Task: estimate the PET-MAD-S 1.6 (machine-learned potential) result for SnZr2MoS8 in P3m1 (remark: doubtful: it includes the strain energy of another functional's geometry).
Answer: formation energy -1.15 eV atom⁻¹

Task: estimate the SevenNet-0 (machine-learned potential) result for YAlN2 in P4/mmm.
Answer: formation energy -1.09 eV atom⁻¹

Task: estimate the PET-OMAD-S (machine-learned potential) result for KInClBr in Amm2 (remark: doubtful: it includes the strain energy of another functional's geometry).
Answer: formation energy -1.29 eV atom⁻¹

Task: estimate the GGA-PBE result for AlGaNAs in Pm.
Answer: formation energy -0.39 eV atom⁻¹

Task: estimate the RPBE result for LaAgSeTe in R3m (remark: doubtful: it includes the strain energy of another functional's geometry).
Answer: formation energy -1.06 eV atom⁻¹

Task: estimate the WC result for PtNi3Zn4 in R3 (remark: doubtful: it includes the strain energy of another functional's geometry).
Answer: formation energy -0.20 eV atom⁻¹

Q: What does r²SCAN give for ScInO3 in P6_3/mmc?
A: The formation energy is -2.77 eV atom⁻¹.

Q: What does optB88-vdW give for AgAl5Te8 in F-43m (remark: doubtful: it includes the strain energy of another functional's geometry)?
A: The formation energy is -0.38 eV atom⁻¹.